PBEsol predicts that Ti3GeTe8 in P2 (remark: doubtful: the cell and its end members may not have kept one structure) has an energy of mixing from GeTe2 and TiTe2 in the Pbcn structure of 21.63 meV/atom.
r2SCAN+SOC gives TiGe3Te8 in P2, no. 3 (remark: doubtful: it includes the strain energy of another functional's geometry) an energy of mixing from GeTe2 and TiTe2 in the Pbcn structure of 29.69 meV/atom.